Calculated properties

N-doped Pca2₁ HfO$_2$ with N substituting on 9.38% of the anion sublattice and compensating O vacancies on 4.69% of O sites, stress-free, Hf32O55N6 cell / r2SCAN (remark: not checked against measurements) / bulk modulus K (VRH) 222 GPa / shear modulus (Voigt–Reuss–Hill average) 101 GPa
thermal ALD of Ni2Si on Ni-terminated δ-Ni2Si(100) (axes b < a < c) from Ni(PF3)4, then SiH4, then H2, doses: 10 Pa for 2 s then 100 Pa for 10 s then 100 Pa for 10 s, with 5 s purges / a mean-field microkinetic model on RPBE//rev-vdW-DF2 (worse than guessing on published processes) (remark: this model missed its lab check; growth from the precursor alone may be false; saturation is unsure, as dense layers rebuild the surface; no growth of Ni2Si; that may be false, as this functional puts deposition too far uphill) / net Ni gain per ALD cycle at a substrate temperature of 100 °C 0.00 atoms/nm² / net Si gain per ALD cycle at a substrate temperature of 100 °C 0.00 atoms/nm² / net Ni gain per ALD cycle at a substrate temperature of 200 °C 0.00 atoms/nm² / net Si gain per ALD cycle at a substrate temperature of 200 °C 0.00 atoms/nm² / net Ni gain per ALD cycle at a substrate temperature of 300 °C 0.00 atoms/nm² / net Si gain per ALD cycle at a substrate temperature of 300 °C 0.00 atoms/nm²